First-principles data

| Crystal | Space group | Method | Remark | Enthalpy of mixing ΔH_mix from the P6/mmm end members SrCu5 and SrZn5 [meV per atom] |
|---|---|---|---|---|
| orthorhombic CuZn4Sr | Cmmm | GGA-PBEsol | doubtful | -13.54 |